Simulation summary

We ran r²SCAN with semicore states on an O atom (bonded to 2 In and 1 Ga at 1.84 to 2.18 Å) in InGaZnO₄ (amorphous, low density, 5.24 g/cm³) (defect-free, melt-quenched sample 6) (remark: such values missed their lab check; a learned potential made the glass) and found that its ¹⁷O C_Q is 3.30 MHz.

When an O atom (bonded to 1 In and 3 Zn; 2.92 Å from the defect) at an O vacancy holding two H (charge 0; as two H on metals; the missing O was bonded to 3 In and 1 Zn; nearest metals In at 2.1 Å, Zn at 2.1 Å, In at 2.2 Å, In at 2.6 Å and Zn at 2.9 Å) in amorphous In-Zn-O with In:Zn = 1:3 is calculated with HSE06 on r²SCAN geometries (remark: such values missed their lab check; a learned potential made the glass), the ¹⁷O C_Q is 2.58 MHz.

We ran DFT-r2SCAN on an O atom (bonded to 2 In and 2 Ga; 3.30 Å from the defect) at an O vacancy (charge 0; the missing O was bonded to 1 In, 1 Ga and 1 Zn; nearest metals Ga at 1.4 Å, Zn at 2.0 Å, In at 2.0 Å, In at 3.3 Å and Zn at 3.4 Å) in amorphous In-Ga-Zn oxide (In:Ga:Zn = 2:3:1) (remark: such values missed their lab check; a learned potential made the glass) and found that its ¹⁷O C_Q is 1.94 MHz and its η (EFG) is 0.46.

We ran DFT-r2SCAN on an O atom (bonded to 2 In and 1 Zn; 3.15 Å from the defect) at an O vacancy (charge 0; the missing O was bonded to 3 In and 1 Zn; nearest metals Zn at 1.7 Å, In at 1.8 Å, In at 2.2 Å, In at 2.6 Å and Zn at 3.5 Å) in amorphous In-Ga-Zn oxide (In:Ga:Zn = 2:1:1) (remark: such values missed their lab check; a learned potential made the glass) and found that its ¹⁷O C_Q is 6.41 MHz and its η (EFG) is 0.25.

We ran HSE06 on r²SCAN geometries on an O atom (bonded to 2 In and 1 Zn; to 3 In and 1 Zn without the defect; 2.30 Å from the defect) at an O vacancy (charge +2; the missing O was bonded to 2 In and 2 Zn; nearest metals Zn at 2.0 Å, In at 2.4 Å, In at 2.4 Å, Zn at 3.0 Å and Ga at 3.4 Å) in a-In–Ga–Zn–O with cation ratio In:Ga:Zn = 1:1:2 (remark: such values missed their lab check; a learned potential made the glass; includes a lasting rearrangement of the glass) and found that its ¹⁷O C_Q is 6.50 MHz.

We ran LAK on r²SCAN geometries on an O atom (bonded to 1 In, 1 Ga and 1 Zn; 3.00 Å from the defect) at interstitial H (charge -1; as H on metal; nearest metals Zn at 1.7 Å, Ga at 1.7 Å, Zn at 2.3 Å, Zn at 2.7 Å and Ga at 3.1 Å) in amorphous In-Ga-Zn oxide (In:Ga:Zn = 4:1:1) (remark: such values missed their lab check; a learned potential made the glass; usually not the lowest form at this charge) and found that its ¹⁷O C_Q is 4.64 MHz.

We ran DFT-r2SCAN on an O atom (bonded to 3 In and 1 Zn; 2.84 Å from the defect) at an O vacancy holding two H (charge +2; as one H on metal and a hydroxyl; the missing O was bonded to 4 In; nearest metals In at 2.1 Å, In at 2.2 Å, In at 2.7 Å, In at 3.1 Å and In at 3.5 Å) in amorphous In-Zn-O with In:Zn = 2:1 (remark: such values missed their lab check; a learned potential made the glass; the sign means little, as η is near 1) and found that its ¹⁷O C_Q is -3.37 MHz and its η (EFG) is 1.

When an O atom (bonded to 2 Ga and 1 Zn; 3.89 Å from the defect) at interstitial H (charge +1; as a hydroxyl; nearest metals Ga at 2.2 Å, Ga at 2.3 Å, Ga at 2.6 Å, Ga at 2.8 Å and Ga at 3.4 Å) in amorphous Ga-Zn-O with Ga:Zn = 2:1 is calculated with LAK on r²SCAN geometries (remark: such values missed their lab check; a learned potential made the glass), the ¹⁷O C_Q is 4.15 MHz.

When an O atom (bonded to 3 In and 1 Zn at 2.09 to 2.30 Å) in amorphous In-Ga-Zn oxide (In:Ga:Zn = 5:1:3) (defect-free, quenched sample 2) is calculated with HSE06 on r²SCAN geometries (remark: such values missed their lab check; a learned potential made the glass), the ¹⁷O C_Q is 3.91 MHz.

We ran DFT-r2SCAN on an O atom (bonded to 1 Ga and 3 Zn; to 1 In and 3 Zn without the defect; 1.70 Å from the defect) at an O vacancy (charge 0; the missing O was bonded to 1 In, 1 Ga and 2 Zn; nearest metals Zn at 1.7 Å, In at 1.7 Å, Ga at 2.0 Å, Zn at 2.4 Å and Zn at 3.5 Å) in a-In–Ga–Zn–O with cation ratio In:Ga:Zn = 2:1:3 (remark: such values missed their lab check; a learned potential made the glass; it may ionize in a larger cell; includes a lasting rearrangement of the glass) and found that its ¹⁷O C_Q is -1.37 MHz and its η (EFG) is 0.20.

We ran LAK on r²SCAN geometries on an O atom (bonded to 3 In; 3.89 Å from the defect) at interstitial H (charge +1; as a hydroxyl; nearest metals In at 2.7 Å, In at 2.7 Å, In at 2.8 Å, In at 3.1 Å and In at 3.3 Å) in amorphous In2O3 (remark: such values missed their lab check; a learned potential made the glass; includes a lasting rearrangement of the glass) and found that its ¹⁷O C_Q is -4.75 MHz.

When an O atom (bonded to 3 In and 1 Zn; 3.62 Å from the defect) at interstitial H (charge +1; as a hydroxyl; nearest metals Ga at 2.5 Å, In at 2.7 Å, Ga at 2.8 Å, Zn at 2.8 Å and In at 2.9 Å) in a-In–Ga–Zn–O with cation ratio In:Ga:Zn = 2:2:1 is calculated with HSE06 on r²SCAN geometries (remark: such values missed their lab check; a learned potential made the glass), the ¹⁷O C_Q is -2.57 MHz.